DFT results

Task: estimate the MACE-MPA-0 (machine-learned potential) result for Pd8Au3 [#12].
Answer: lowest Γ-point phonon frequency excluding acoustic modes (imaginary reported as negative) 54.94 cm^-1